First-principles data

## Sc4AlInN6 [Cmmm]
r2SCAN meta-GGA results
volume per atom: 11.2 Å^3/atom

## Sn2Hf6Ge [P-62m]
SevenNet-0 (machine-learned potential) results
second-order elastic constant C44: 29.83 GPa
Poisson's ratio from the Hill-averaged bulk and shear moduli: 0.406
polycrystalline longitudinal elastic wave velocity vl: 3.470 km s⁻¹
speed of sound (shear waves, polycrystal): 1.381 km s⁻¹
Debye temperature from elastic wave velocities: 167.7 K

## WTi5C4Si2 [P3m1]
HISS results
DOS within ~0.4 eV of EF: 0.229 states/eV per atom

## Hf2Ge [I4/mcm], Sr substituting for Hf, 1 in 16
HSE06 hybrid DFT results
DOS within ~0.4 eV of EF: 0.421 states/eV per atom